Calculated properties

GaYN2 (P-4m2, tetragonal), uniaxial strain ∥ [001]: +1.5%, transverse dimensions constant by GGA-PBE -> mean nearest-neighbour distance 2.102 angstrom, d_min(Ga–first shell) 2.055 angstrom, longest center-to-vertex distance in the Ga coordination polyhedron 2.055 angstrom
ordered In0.25Ga0.75S (P3m1, trigonal) by vdW-DF-cx -> direction-averaged hole mass m_h (harmonic mean) 0.425 m_e
SnCdO2 (P4mm, tetragonal), at 1 GPa by CHGNet 0.3.0+D3(BJ) (machine-learned potential) (remark: doubtful: it relaxed to a cell whose proportions differ from the given one's by over 8%) -> average volume per atom 15.2 A^3/atom
VMo3S8 (Pmm2, orthorhombic), (010) biaxial strain, ε = -0.5% by LDA -> theoretical band-gap energy 0.00 eV
Zr5Ta3Si8 (Pmm2, orthorhombic) by GGA-PBE -> density ρ 7.253 g/cm^3, mean nearest-neighbour distance 2.672 angstrom, unit-cell parameter a 3.750 angstrom, b-axis lattice constant 7.556 angstrom, lattice parameter c 9.886 angstrom, average of the 12 shortest interatomic distances from the Zr site 2.977 angstrom
NbLi5O5 (C2/m, monoclinic) by GGA-PBEsol -> unit-cell parameter a 9.641 angstrom, b-axis lattice constant 4.007 angstrom, lattice parameter c 5.773 angstrom, density ρ 3.264 g/cm^3, mean nearest-neighbour distance 1.954 angstrom, lattice angle β of the conventional cell 108.7 degrees
SbB7N8 (Imm2) by PET-OMAD-S (machine-learned potential) (remark: doubtful: it includes the strain energy of another functional's geometry) -> E_form -0.37 eV per atom
ReMo2WS8, two-dimensional (2D) nanosheet by GGA-PBE -> unit-cell parameter a 3.180 angstrom, b-axis lattice constant 11.16 angstrom, mean nearest-neighbour distance 2.397 angstrom, thickness excluding van der Waals radii 3.159 angstrom, d_min(Mo–first shell) 2.395 angstrom, longest center-to-vertex distance in the Mo coordination polyhedron 2.467 angstrom